First-principles data

Within r2SCAN on r2SCAN+rVV10 geometries, a surface Ti atom (bonded to 5 O, and to N of the adsorbate; 1.5 Å below the adsorbate-free surface's top heavy atom) beside intact adsorbed imidazole on hydroxylated anatase TiO2 (001) facet with 4.7 singly coordinated OH groups per nm² (surface coverage 0.78 nm⁻²) (remark: the real surface's full reconstruction is left out) is found to have an atoms-in-molecules (AIM) charge on Ti in the ground state of 2.33 e and a Bader charge of Ti with the core hole (hole charge included) of 2.12 e.